PBEsol predicts that tetragonal Mg2ZrCu4Ge [#123] has a density of electronic states g(E) within roughly 0.2 eV on either side of the Fermi level of 0.388 states/eV per atom, a modulus of rigidity (Hill average) of 49.52 GPa, an isotropic Young's modulus in the Voigt–Reuss–Hill (VRH) scheme of 127.3 GPa, an elastic tensor component C11 of 165.7 GPa, an elastic tensor component C12 of 47.43 GPa and an elastic tensor component C13 of 79.73 GPa.